Simulation summary

According to rev-vdW-DF2//r2SCAN+rVV10, the reaction O-SiHMe(OEt)* + O3 → O-SiMe(OEt)(OOOH)* (oxidant's insertion; following O-H* + SiHMe(OEt)2 → O-SiHMe(OEt)* + EtOH; the grafted Si is bonded to one O of the surface) on OH-terminated α-cristobalite SiO2(101), 4.9 single SiOH/nm² (1.63 nm² simulation cell) (remark: not checked against measurements) has an E_ads before reaction (negative = bound) of -0.24 eV, a product energy referenced to the separated reactants of -3.47 eV and a reaction energy for the lowest-energy site found, from separated reactants to product of -3.60 eV.